Crystal  Space group  Case  Functional  Remark  Result
W  Im-3m  periodically ordered alloy containing 1 Ta_W per 16 W lattice sites, neutral W15Ta cell of symmetry Pm-3m, in tension along [100], other stresses relaxed  DFT (PBEsol)  -  true tensile stress (at 1% tensile strain) 4.14 GPa; true tensile stress (at 2.5% tensile strain) 9.88 GPa; true tensile stress (at 5% tensile strain) 18.0 GPa; true tensile stress (at 7.5% tensile strain) 24.1 GPa; true tensile stress (at 10% tensile strain) 28.1 GPa; true tensile stress (at 12.5% tensile strain) 29.7 GPa
OZn  P63mc  wurtzite structure, under a constant hydrostatic tension of 2 GPa, in tension along [2-1-10], other stresses relaxed, stress and strain counted from the hydrostatic state  DFT (r2SCAN)  -  true tensile stress (at 15% tensile strain) 15.7 GPa; true tensile stress (at 17.5% tensile strain) 17.0 GPa; true tensile stress (at 18.2% tensile strain) 17.3 GPa; true tensile stress (at 20% tensile strain) 16.6 GPa
BN  P63/mmc  layered hexagonal structure, in tension along [10-10], other stresses relaxed  r2SCAN+rVV10  -  true tensile stress (at 15% tensile strain) 89.0 GPa; true tensile stress (at 17.5% tensile strain) 90.7 GPa; true tensile stress (at 20% tensile strain) 89.0 GPa; true tensile stress (at 22.5% tensile strain) 82.0 GPa
NNb  Fm-3m  under a constant hydrostatic tension of 2 GPa, in tension along [111], other stresses relaxed, stress and strain counted from the hydrostatic state  DFT (PBEsol)  in r2SCAN the structure is unstable, or nearly so, even before it's strained  true tensile stress (at 57.5% tensile strain) 97.8 GPa; true tensile stress (at 60% tensile strain) 95.8 GPa
CTa  Fm-3m  in tension along [111], other stresses relaxed  RPBE  past the first instability in r2SCAN  true tensile stress (at 12.5% tensile strain) 47.8 GPa; true tensile stress (at 15% tensile strain) 55.3 GPa; true tensile stress (at 17.5% tensile strain) 61.7 GPa; true tensile stress (at 20% tensile strain) 67.3 GPa; true tensile stress (at 22.5% tensile strain) 72.2 GPa; true tensile stress (at 25% tensile strain) 76.0 GPa
Ta  Im-3m  in tension along [110], other stresses relaxed  DFT (PBEsol)  past the first instability in r2SCAN  true tensile stress (at 7.5% tensile strain) 11.6 GPa
SiO2  P42/mnm  rutile-type structure, in tension along [001], other stresses relaxed  RPBE  -  true tensile stress (at 1% tensile strain) 5.35 GPa; true tensile stress (at 2.5% tensile strain) 12.7 GPa; true tensile stress (at 5% tensile strain) 23.3 GPa; true tensile stress (at 7.5% tensile strain) 32.1 GPa; true tensile stress (at 10% tensile strain) 39.2 GPa; true tensile stress (at 12.5% tensile strain) 44.7 GPa
Ge  Fd-3m  periodically ordered alloy containing 1 Sb_Ge per 16 Ge lattice sites, neutral Ge15Sb cell of symmetry R3m, in tension along [111], other stresses relaxed  DFT (r2SCAN)  -  true tensile stress (at 15% tensile strain) 11.5 GPa; true tensile stress (at 17.5% tensile strain) 11.9 GPa; true tensile stress (at 20% tensile strain) 11.7 GPa; true tensile stress (at 22.5% tensile strain) 9.07 GPa
Mo  Im-3m  ordered alloy with Te on 1 of 16 Mo sites, neutral Mo15Te cell of symmetry Pm-3m, in tension along [100], other stresses relaxed  DFT (PBEsol)  -  true tensile stress (at 1% tensile strain) 2.95 GPa; true tensile stress (at 2.5% tensile strain) 6.99 GPa; true tensile stress (at 5% tensile strain) 12.9 GPa; true tensile stress (at 7.5% tensile strain) 17.7 GPa; true tensile stress (at 10% tensile strain) 20.8 GPa; true tensile stress (at 12.5% tensile strain) 22.2 GPa
CMo2  Pbcn  ζ-Fe2N-type structure, axes a < c < b, in tension along [001], other stresses relaxed  DFT (PBEsol)  -  true tensile stress (at 1% tensile strain) 3.96 GPa; true tensile stress (at 2.5% tensile strain) 9.57 GPa; true tensile stress (at 5% tensile strain) 18.0 GPa; true tensile stress (at 7.5% tensile strain) 25.1 GPa; true tensile stress (at 10% tensile strain) 30.7 GPa; true tensile stress (at 12.5% tensile strain) 34.7 GPa
BP  F-43m  in tension along [110], other stresses relaxed  RPBE  past the first instability in r2SCAN  true tensile stress (at 22.5% tensile strain) 39.9 GPa; true tensile stress (at 25% tensile strain) 40.4 GPa; true tensile stress (at 27.5% tensile strain) 40.5 GPa; true tensile stress (at 30% tensile strain) 40.2 GPa; true tensile stress (at 32.5% tensile strain) 39.4 GPa
Ru  P63/mmc  periodically ordered alloy containing 1 In_Ru per 16 Ru lattice sites, neutral Ru15In cell of symmetry P-6m2, in tension along [0001], other stresses relaxed  DFT (r2SCAN)  run without spin, though a magnetic state lies lower at the highest stress  true tensile stress (at 1% tensile strain) 4.59 GPa; true tensile stress (at 2.5% tensile strain) 11.0 GPa; true tensile stress (at 5% tensile strain) 20.1 GPa; true tensile stress (at 7.5% tensile strain) 26.6 GPa; true tensile stress (at 10% tensile strain) 29.3 GPa; true tensile stress (at 12.5% tensile strain) 29.9 GPa
CdTe  F-43m  in uniaxial strain normal to (111), lateral lattice held  RPBE  -  true tensile stress (at 1.2% tensile strain) 0.63 GPa; true tensile stress (at 3% tensile strain) 1.52 GPa; true tensile stress (at 6% tensile strain) 2.80 GPa; true tensile stress (at 9% tensile strain) 3.70 GPa; true tensile stress (at 10.5% tensile strain) 3.93 GPa; true tensile stress (at 11.4% tensile strain) 3.96 GPa
Co  P63/mmc  in tension along [0001], other stresses relaxed  DFT (r2SCAN)  past the first instability in PBEsol  true tensile stress (at 37.5% tensile strain) 37.1 GPa
GaSb  F-43m  under a constant hydrostatic pressure of 8 GPa, in tension along [111], other stresses relaxed, stress and strain counted from the hydrostatic state  RPBE  -  true tensile stress (at 15% tensile strain) 13.0 GPa; true tensile stress (at 17.5% tensile strain) 13.8 GPa; true tensile stress (at 20% tensile strain) 13.9 GPa; true tensile stress (at 22.5% tensile strain) 13.6 GPa
Al3Nb  I4/mmm  D022 structure, under a constant hydrostatic pressure of 4 GPa, in tension along [100], other stresses relaxed, stress and strain counted from the hydrostatic state  DFT (PBEsol)  -  true tensile stress (at 1% tensile strain) 2.27 GPa; true tensile stress (at 2.5% tensile strain) 5.61 GPa; true tensile stress (at 5% tensile strain) 10.9 GPa; true tensile stress (at 7.5% tensile strain) 15.8 GPa; true tensile stress (at 10% tensile strain) 19.9 GPa; true tensile stress (at 12.5% tensile strain) 22.9 GPa
AlCTi2  P63/mmc  MAX-phase structure, in tension along [0001], other stresses relaxed  RPBE  -  true tensile stress (at 1% tensile strain) 2.39 GPa; true tensile stress (at 2.5% tensile strain) 5.79 GPa; true tensile stress (at 5% tensile strain) 10.8 GPa; true tensile stress (at 7.5% tensile strain) 14.9 GPa; true tensile stress (at 10% tensile strain) 18.1 GPa; true tensile stress (at 12.5% tensile strain) 20.4 GPa
AlN  P63mc  periodically ordered alloy containing 1 Bi_N per 8 N lattice sites, wurtzite structure, neutral Al8N7Bi cell of symmetry P3m1, in tension along [0001], other stresses relaxed  DFT (r2SCAN)  -  true tensile stress (at 10% tensile strain) 20.8 GPa
Ni  Fm-3m  in tension along [211], other stresses relaxed  RPBE  -  true tensile stress (at 1% tensile strain) 2.33 GPa; true tensile stress (at 2.5% tensile strain) 5.58 GPa; true tensile stress (at 5% tensile strain) 10.3 GPa; true tensile stress (at 7.5% tensile strain) 14.0 GPa
Al3Sc  Pm-3m  L12 structure, under a constant hydrostatic pressure of 8 GPa, in tension along [100], other stresses relaxed, stress and strain counted from the hydrostatic state  RPBE  -  true tensile stress (at 1% tensile strain) 2.04 GPa; true tensile stress (at 2.5% tensile strain) 4.96 GPa; true tensile stress (at 5% tensile strain) 9.31 GPa; true tensile stress (at 7.5% tensile strain) 12.9 GPa; true tensile stress (at 10% tensile strain) 15.6 GPa; true tensile stress (at 12.5% tensile strain) 17.1 GPa
CSi  F-43m  under a constant hydrostatic tension of 2 GPa, in tension along [100], other stresses relaxed, stress and strain counted from the hydrostatic state  DFT (r2SCAN)  -  true tensile stress (at 30% tensile strain) 92.2 GPa; true tensile stress (at 32.5% tensile strain) 94.3 GPa; true tensile stress (at 35% tensile strain) 94.8 GPa; true tensile stress (at 37.5% tensile strain) 93.5 GPa; true tensile stress (at 40% tensile strain) 90.9 GPa
AsGa  F-43m  periodically ordered alloy containing 1 Sn_Ga per 8 Ga lattice sites, neutral Ga7SnAs8 cell of symmetry F-43m, in tension along [111], other stresses relaxed  DFT (r2SCAN)  -  true tensile stress (at 1% tensile strain) 0.65 GPa; true tensile stress (at 2.5% tensile strain) 1.99 GPa; true tensile stress (at 5% tensile strain) 4.32 GPa; true tensile stress (at 7.5% tensile strain) 6.59 GPa; true tensile stress (at 10% tensile strain) 8.52 GPa; true tensile stress (at 12.5% tensile strain) 9.96 GPa
AlNi  Pm-3m  in tension along [210], other stresses relaxed  RPBE  -  true tensile stress (at 15% tensile strain) 10.8 GPa; true tensile stress (at 17.5% tensile strain) 12.1 GPa; true tensile stress (at 20% tensile strain) 13.3 GPa; true tensile stress (at 22.5% tensile strain) 14.8 GPa; true tensile stress (at 25% tensile strain) 16.3 GPa; true tensile stress (at 27.5% tensile strain) 17.8 GPa
S2Sn  P-3m1  1T polytype, in tension along [0001], other stresses relaxed  r2SCAN+rVV10  -  true tensile stress (at 10% tensile strain) 1.26 GPa; true tensile stress (at 11.2% tensile strain) 1.27 GPa; true tensile stress (at 12.5% tensile strain) 1.26 GPa; true tensile stress (at 15% tensile strain) 1.23 GPa; true tensile stress (at 17.5% tensile strain) 1.16 GPa